Computed values

## orthorhombic NbMo (Cmmm), +1.5% shear deformation between [010] and [100]
LDA results
lowest zone-center optical phonon frequency (negative if imaginary): 197.0 cm⁻¹

## HgZnSeTe (R3m), +2% uniaxial strain along [11-20]
PBE results
lowest zone-center optical phonon frequency (negative if imaginary): 29.49 cm⁻¹